{"formula": "R-3c Ga2O3(0001) on P3121 GaPO4(0001)", "xc": "r2SCAN+rVV10 with HSE06 band edges", "valence offset (film less substrate) [eV]": 0.79, "conduction offset (film less substrate) [eV]": -1.29}
{"formula": "Si (110)/VNi3 interface", "xc": "r2SCAN with HSE06 band edges", "remark": "this method failed its lab check", "electron barrier [eV]": 0.60, "hole barrier [eV]": 0.52}
{"formula": "P21/c La2Si2O7(001) on P-31m SrSb2O6(11-20)", "xc": "r2SCAN+rVV10 with HSE06 band edges", "valence offset (film less substrate) [eV]": 0.94, "conduction offset (film less substrate) [eV]": 3.03}
{"formula": "R-3c Ni3C(10-14) on Fm-3m Rb2PtCl6(100)", "xc": "r2SCAN+rVV10 with HSE06 band edges", "remark": "this method failed a lab check: a barrier's change between two metals on one substrate", "electron barrier [eV]": 0.94, "hole barrier [eV]": 2.08}